{"compound": "Si19As6H6F4", "space_group": "P3", "method": "TASK", "calculated TASK lowest direct band gap minus fundamental band gap [eV]": 0.00}
{"compound": "Ca6La6ScGa6Al6Hf6SbO48", "space_group": "R-3", "method": "TASK", "calculated TASK lowest direct band gap minus fundamental band gap [eV]": 0.07}
{"compound": "Zn4As8O7", "space_group": "P3", "method": "TASK", "calculated TASK lowest direct band gap minus fundamental band gap [eV]": 0.29}
{"compound": "TaO(AsO4)", "space_group": "P212121", "method": "TASK", "calculated TASK lowest direct band gap minus fundamental band gap [eV]": 0.03}